First-principles data

[r2SCAN] LaCo₂B₂N [I4/mmm, tetragonal]: volume per atom = 11.0 Å3/atom
[r2SCAN] HoSnGe [Cmcm, orthorhombic]: ⟨q_Bader⟩(Ho) = 1.51 e, ⟨q_Bader⟩(Sn) = -0.50 e, ⟨q_Bader⟩(Ge) = -1.01 e
[r2SCAN] TiFe3Rh4 [P4/mmm]: color coordinate L* = 83, colour parameter a* = -2, colour coordinate b* = 0.00, colour coordinate C* (CIELAB) = 2
[r2SCAN] K2Au3 [Immm]: interband contribution to ε2 at 0.5 eV = 13, interband contribution to ε2 at 0.75 eV = 3.7, interband contribution to ε2 at 1 eV = 2.5, interband contribution to ε2 at 1.25 eV = 10, interband contribution to ε2 at 1.5 eV = 12, interband contribution to ε2 at 2 eV = 14
[r2SCAN+U] Bi2MnSbO8 [Cmmm]: net spin moment = 0.00 Bohr magnetons per atom
[r2SCAN] Zr2Ni3P3 [Pnma]: heat of formation = -1.14 eV per atom
[r2SCAN] SrCuTeO₆ [P312, trigonal]: bulk modulus B = 99 GPa
[r2SCAN] Ti10ZnSb5 [I422]: ħω_p (intraband, unscreened) = 2.10 eV, smallest principal Drude plasma energy ħω_p = 1.57 eV, energy of the lowest plasmon mode = 17.61 eV, solar-weighted absorptance of an optically thick sample = 47 %, visible light transmission (VLT) through a 10 nm film = 34 %, width of the hyperbolic region = 0.00 eV
[r2SCAN] CuAuZn [I4mm]: volume per atom = 14.2 Å3/atom
[r2SCAN+rVV10] C13H13FO4 [P21]: hole mass along the b-axis = 30 m0, mh at 18° to the (100) plane normal = 35 m0
[r2SCAN] La₃YAg₄ [P4/mmm, tetragonal]: ⟨q_Bader⟩(La) = 1.30 e, ⟨q_Bader⟩(Y) = 1.61 e, ⟨q_Bader⟩(Ag) = -1.38 e
[HSE06] (H3O)2HfF6 [P-3m1]: theoretical energy gap = 9.42 eV